| Formula | Space group | Case | Functional | Remark | Energy relative to the P4/mmm structure [meV/atom] |
|---|---|---|---|---|---|
| PoCl₂ | Fm-3m | - | r²SCAN+SOC | doubtful: it includes the strain energy of another functional's geometry | -68.78 |
| CaPbSn₂O₆ | Fm-3m | - | r²SCAN | - | 4.07 |
| CoNi | Pm-3m | - | WC | doubtful: it includes the strain energy of another functional's geometry | 168.3 |
| ThPb | Pm-3m | - | PET-OMat-S (machine-learned potential) | - | 98.21 |
| Pt₂CuAl | Cmmm | - | RPA@r²SCAN | - | 36.89 |
| VPd₂Au | Cmcm | - | HISS | not the ground state; doubtful | -374.0 |
| Au2CdZn | P4/mmm | started as Cmmm | PBEsol+D3(BJ) | doubtful: it includes the strain energy of another functional's geometry | 51.78 |
| V6MoFe | Pm-3 | - | HSE | doubtful: it includes the strain energy of another functional's geometry | 113.4 |
| AuCu₂Al | F-43m | - | PET-OMAD-S (machine-learned potential) | - | 9.34 |
| FeAu | R-3m | - | RPA@PBEsol | doubtful: it includes the strain energy of another functional's geometry | 78.13 |
| Pb₂HfNbO₆ | I4mm | - | OFR2 | doubtful: it includes the strain energy of another functional's geometry | 2.99 |
| Cd₅Cu | Cmmm | - | GGA-PBEsol | - | 24.56 |
| MgY₂Ag | P4mm | - | HSE | doubtful: it includes the strain energy of another functional's geometry | 107.1 |
| Zr₂HgAl | Amm2 | - | RPA@r²SCAN | - | 54.23 |
| Y2ZnIn | Amm2 | - | AM05 | doubtful: it includes the strain energy of another functional's geometry | 68.15 |
| FePt | R-3m | - | PET-OMat-S (machine-learned potential) | - | 100.4 |
| LaYAl₂ | Amm2 | - | RPA@r²SCAN | doubtful: it includes the strain energy of another functional's geometry | 15.99 |
| RuCuZn₂ | Fm-3m | - | DFT-LDA | doubtful: it includes the strain energy of another functional's geometry | 73.97 |
| VCu₃ | P6₃/mmc | - | BLYP+SOC | not the ground state; doubtful: it includes the strain energy of another functional's geometry | 113.2 |